Computed values

Zn5S3Se2 (#160) ((10-10)-plane biaxial strain: +1.5%) was studied in DFT (LDA), where its mean atomic volume equals 20.2 Å³/atom.
InGa3Al2As6 (#8) was studied in DFT-r2SCAN, where its mean atomic volume equals 23.7 Å³/atom.
Within PET-OMAD-S+D3(BJ) (machine-learned potential), Ga4Te2SeS (#156) is found to have a mean atomic volume of 24.7 Å³/atom.
SiSn (Pmma) was studied in DFT-r2SCAN, where its mean atomic volume equals 27.0 Å³/atom.